Calculated properties

SrTiO3 perovskite, (110) film clamped to the lattice of SrVO3, space group Imm2, pseudocubic axes a ≤ b by r²SCAN+rVV10 (remark: not checked against measurements) -> lattice constant a 3.885 Å, lattice constant b 3.885 Å, lattice constant c 3.818 Å, volume per formula unit 57.60 Å³, mean bond angle at the anions that join octahedra 170.3 degrees, largest deviation of a cell angle from 90° 2.0 degrees
wurtzite Ga0.75Sc0.25N alloyed with Lu at 8.33% of the cation sites, no applied stress, one SQS realization with cell contents Ga32Sc12Lu4N48 by LDA (remark: not checked against measurements) -> lattice constant a 3.287 Å, lattice constant c 5.145 Å
LuNiP in P63/mmc by r²SCAN -> lattice constant a 3.828 Å, lattice constant c 15.014 Å
polar orthorhombic (Pca21) Hf0.5Zr0.5O2, (111) film, in-plane biaxial strain 0%, a single quasi-random Hf16Zr16O64 configuration by PBEsol (remark: not checked against measurements) -> lattice constant a 5.241 Å, lattice constant b 5.035 Å, lattice constant c 5.056 Å